| crystal | symmetry | system | method | calculated minimum direct band gap [eV] | experiment |
|---|---|---|---|---|---|
| Ta2BaO6 | No. 162 | (11-20) surface, 5.3 Å thick layer | HSE06 | 5.927 | bulk Ta2BaO6 (tetragonal, P4/mbm): band gap 3.8 eV |
| PbMgF6 | No. 148 | (11-20) surface, 8.0 Å thick layer | r2SCAN | 3.250 | - |
| Hf2N2Se | No. 194 | (11-20) surface, 3.6 Å thick layer | HISS | 2.625 | - |
| CdAg2GeSe3Te | No. 8 | (010) surface, 8.4 Å thick layer | HSE06 | 1.862 | - |
| InSbSe2 | No. 166 | (10-10) surface, 12.0 Å thick layer | HSE12s | 0.446 | - |
| UO2F2 | No. 166 | 2D form, 1-layer slab | r²SCAN+D3(BJ) | 2.832 | - |
| Ga2AsSb | Pmn21 | (110) surface, 8.1 Å film | r2SCAN | 0.965 | bulk GaAs0.5Sb0.5 (alloy, F-43m): band gap 0.81 eV |
| Sn3Ti2S4Se6 | No. 8 | - | rev-vdW-DF2 | 0.485 | - |
| ScGeBiTe4 | No. 160 | - | r²SCAN+rVV10 | 0.924 | - |
| HfGeO4 | No. 125 | (100) surface, 5.1 Å thick layer | r2SCAN | 4.388 | - |
| LaAlO3 | C2/c | (010) surface, 9.8 Å film | HSE06 | 4.286 | bulk LaAlO3 (perovskite, R-3c): band gap 5.6 eV |
| CdCu2SiS2Te2 | No. 42 | (110) surface, 14.4 Å thick layer | HSE06 | 1.699 | - |